Simulation summary

Task: estimate the HSE12s result for the (100) Pt4Ni3Ga surface (I4/mmm) (7.7 Å thick) (remark: doubtful: it includes the strain energy of another functional's geometry).
Answer: E_surf 1.77 J/m2

Task: estimate the AM05 result for the (11-20) surface of SrCaNiZn (R3m) (6.3 Å film).
Answer: E_surf 1.04 J/m2

Q: What does r²SCAN give for the (100) strontium zinc tungstate surface (I4/m) (5.5 Å thick)?
A: The E_surf is 1.00 J/m2.

Task: estimate the HISS+SOC result for the (110) RbNa4I5 surface (C2/m) (8.8 Å thick) (remark: doubtful: it includes the strain energy of another functional's geometry).
Answer: E_surf 0.20 J/m2